First-principles data

| Crystal | Space group | Theory | Result |
|---|---|---|---|
| monoclinic K3Ba2AmO6 | C2/m, #12 | r²SCAN | valence band effective density of states Nv at room temperature 6.9e+20 cm⁻³; splitting between the top valence band and the next same-spin band 0.00 eV; absolute energy difference between the majority- and minority-spin VBMs 0.93 eV |
| triclinic C18H10CuN4O4 | P-1, #2 | r2SCAN+rVV10 | valence band effective density of states Nv at room temperature 1.2e+21 cm⁻³; splitting between the top valence band and the next same-spin band 0.03 eV |
| triclinic KHfCl14 | P1, #1 | r2SCAN+rVV10 | valence band effective density of states Nv at room temperature 7e+20 cm⁻³; splitting between the top valence band and the next same-spin band 0.01 eV; absolute energy difference between the majority- and minority-spin VBMs 0.00 eV |
| trigonal MnPaCl6 | P-31m, #162 | r2SCAN+U+rVV10 | valence band effective density of states Nv at room temperature 5.7e+20 cm⁻³; splitting between the top valence band and the next same-spin band 2.68 eV; absolute energy difference between the majority- and minority-spin VBMs 2.18 eV |